Calculated properties

Calculations on AgCdGaTe₃ (Cm) with HSE06 yield a mean atomic volume of 32.4 Å³/atom. With SevenNet-0 (machine-learned potential), we obtain for Al_Ni⁰ in Ru₂CoNi₂Al₅ (P4/mmm) (40-atom cell, from the pure elements) a defect formation energy of 1.21 eV. Calculations on V3Te (Pm-3n) with WC yield a formation enthalpy of -0.12 eV atom⁻¹. Calculations on the (111) surface plane of Y₆Al₂C (Fm3̄m) (22.1 Å film) with HISS (remark: doubtful: it includes the strain energy of another functional's geometry) yield an E_surf of 1.05 J m⁻².